DFT results

PET-OMat-S (machine-learned potential) run on Hf2TiNiSi8 (hafnium titanium nickel silicide) in Pm, +4.5% biaxial strain in the (001) plane finished: E_strain = 26.84 meV/atom, mean biaxial stress (tension positive) = 5.827 GPa
PET-OMat-S (machine-learned potential) run on B20 MnSi, -1.5% biaxial strain in the (001) plane finished: E_strain = 5.927 meV/atom, mean biaxial stress (tension positive) = -5.642 GPa
SevenNet-0 (machine-learned potential) run on CoAl intermetallic in R-3m, -1.5% uniaxial strain along [11-20] finished: E_strain = 0.947 meV/atom, uniaxial tensile stress (negative in compression) = -1.687 GPa
rigid-ion Morse (force field) run on ordered Ca0.5Sr0.5TiO3 in Pmm2, -0.5% biaxial strain in the (001) plane (remark: doubtful) finished: E_strain = 0.519 meV/atom, mean biaxial stress (tension positive) = -1.419 GPa